According to rev-vdW-DF2, NbTa2W5 [Fmm2] has a calculated Eg of 0.00 eV.
At the AM05 level, Ag2CuGa2 [C2/m] shows a calculated Eg of 0.00 eV.
According to DFT-r2SCAN, Fe3In [Fm-3m] has a calculated Eg of 0.00 eV.
At the HSEsol level, Na2HgSnS2Te2 [Fmm2] (+1.5% uniaxial strain along [001]) shows a calculated Eg of 0.58 eV.
At the DFT-r2SCAN level, Hg2Se5Sn2Zn [I-4m2] shows a calculated Eg of 0.47 eV.
According to r2SCAN-L, C5GeSi4Sn2 [Pmm2] (P = 10 GPa) has a calculated Eg of 0.00 eV.
According to HSE06+D3(BJ), CoCrTe [Cmcm] (P = 4 GPa) has a calculated Eg of 0.00 eV.
According to DFT-PBEsol, GaHg2RbTe4 [I222] has a calculated Eg of 0.94 eV.
According to DFT-HSE06, Ca2MnO3 [Immm] has a calculated Eg of 4.18 eV.
According to PBEsol+DMFT, Cu4Ni2Pt [P-1] has a calculated Eg of 0.00 eV.
At the DFT-r2SCAN level, BGaIn4N6 [P3] shows a calculated Eg of 0.61 eV.
At the rMGGAC level, ordered GaSb0.6As0.4 [C2] shows a calculated Eg of 1.46 eV.
According to MS1, MoN [Pm-3m] has a calculated Eg of 0.00 eV. Experimentally, MoN (phase not stated) has a band gap of 0 eV (a metal, no gap).
According to DFT (LDA), AlFeMn [I4mm] has a calculated Eg of 0.00 eV.
At the rVV10 level, ScBi2S4 [R-3m] (on the lattice of ScBi2Se4) shows a calculated Eg of 0.00 eV.
According to DFT-HSE06, BaRuF6 [R-3m] has a calculated Eg of 2.43 eV.
At the HSEsol level, C12H8N2O4 [P-1] shows a calculated Eg of 3.38 eV.
According to DFT-PBEsol, AgBaLaSe3 [P21/m] has a calculated Eg of 1.01 eV.
At the DD-r2SCANH level, Ca2Cl6Pb [P-31c] shows a calculated Eg of 6.67 eV.
According to DFT-HSE06, Cl2Cr [P21] has a calculated Eg of 3.57 eV.
According to DFT-HSE06, Mg2PbHg4Te7 [R3m] has a calculated Eg of 0.66 eV.
At the r2SCAN+rVV10 level, C6H10Cl4N4Pd [P-1] shows a calculated Eg of 2.13 eV.
At the DFT-PBEsol level, MnFeCo3Pd3 [P4mm] shows a calculated Eg of 0.00 eV.
According to DFT-HSE06, Cs2Ag2HfS4 [C222] has a calculated Eg of 3.02 eV.
At the DFT-PBEsol level, Ge4Pb5Si7 [Pm] (+3.6% shear, axes [010] and [001]) shows a calculated Eg of 0.00 eV.
According to r2SCAN+rVV10, PbHgSe2 [P4/mmm] has a calculated Eg of 0.00 eV.
At the DFT-HSE06 level, S4Sr2V [I4/mmm] shows a calculated Eg of 0.00 eV.
At the OFR2 level, TaV7 [I4/mmm] shows a calculated Eg of 0.00 eV.
According to B1WC, FrKNaSb [P-3m1] has a calculated Eg of 0.99 eV.
According to DFT-HSE06, titanite-type CaGe2O5 [C2/c] (+1.8% shear, axes [100] and [010]) has a calculated Eg of 4.63 eV.
According to r2SCAN+SOC, Nb5Pb [Cmmm] (+1% biaxial strain in the (010) plane, other dimensions held) has a calculated Eg of 0.00 eV.
According to DFT-HSE06, Cd3Pb4S3Se4 [R3m] has a calculated Eg of 1.02 eV.